DFT results

* MgCO3 (Pnma): r2SCAN+rVV10 total magnetic moment per atom 0.0 Bohr magnetons per atom
* Nd11As12Se11 (C2/m): r2SCAN+rVV10 (remark: 4f moments left out) total magnetic moment per atom 0.0 Bohr magnetons per atom
* α-VO(SO4): r2SCAN+U (remark: the magnetic order is undecided) total magnetic moment per atom 0.1 Bohr magnetons per atom
* Sn5Sb2Te8 (I4/mmm): r2SCAN total magnetic moment per atom 0.0 Bohr magnetons per atom
* CaSc2Hf2N5 (C2/m): r2SCAN total magnetic moment per atom 0.0 Bohr magnetons per atom
* BeAlVO4 (Pnma): r2SCAN total magnetic moment per atom 0.0 Bohr magnetons per atom
* NaSrCaNF2 (P3m1): r2SCAN total magnetic moment per atom 0.0 Bohr magnetons per atom
* Sr3Pd4H11 (Fmm2): r2SCAN total magnetic moment per atom 0.0 Bohr magnetons per atom
* Pb3Y4O12 (P-1): r2SCAN total magnetic moment per atom 0.0 Bohr magnetons per atom
* AgNiO2 (Cm): r2SCAN (remark: the magnetic order is undecided) total magnetic moment per atom 0.0 Bohr magnetons per atom
* CsBaTi5NbBi4Sb4 (Fmm2): r2SCAN+rVV10 total magnetic moment per atom 0.0 Bohr magnetons per atom
* ScTa3C3 (I4_132): PBEsol total magnetic moment per atom 0.0 Bohr magnetons per atom
* ZrOs2Si2 (Pbcm): r2SCAN total magnetic moment per atom 0.0 Bohr magnetons per atom
* Ti4Ge7TcF32 (Pm): r2SCAN+U+rVV10 (remark: the magnetic order is undecided) total magnetic moment per atom 0.1 Bohr magnetons per atom
* BiCu24As7S32 (P-42m): HSEsol total magnetic moment per atom 0.0 Bohr magnetons per atom
* Co6GeB2 (Immm): r2SCAN total magnetic moment per atom 0.8 Bohr magnetons per atom
* Cs8Sn7PoI8O48 (P312): r2SCANh total magnetic moment per atom 0.0 Bohr magnetons per atom
* Ba4Ga2HfTeO12 (C2/m): r2SCAN total magnetic moment per atom 0.0 Bohr magnetons per atom
* AlGeTaO6 (Pbcn): r2SCAN total magnetic moment per atom 0.0 Bohr magnetons per atom
* LiSc2Ti2N5 (P-1): HSE06 total magnetic moment per atom 0.0 Bohr magnetons per atom
* Fe3Sn4 (C2/m): r2SCAN total magnetic moment per atom 0.0 Bohr magnetons per atom
* BaCa5YBi2AlO6 (Cmcm): r2SCAN total magnetic moment per atom 0.0 Bohr magnetons per atom
* half-Heusler HoPdSb: r2SCANh (remark: 4f moments left out) total magnetic moment per atom 0.0 Bohr magnetons per atom
* SrThSbS (P4/nmm): r2SCAN+rVV10 total magnetic moment per atom 0.0 Bohr magnetons per atom